crystal & method & VBO (MgSc2S4 relative to MgIn2S4) [eV] & CBO (MgSc2S4 relative to MgIn2S4) [eV] \\
\hline
spinel MgSc2S4(100) on a spinel MgIn2S4(100) substrate & r2SCAN+rVV10 with HSE06 band edges & 0.0777 & -0.0410 \\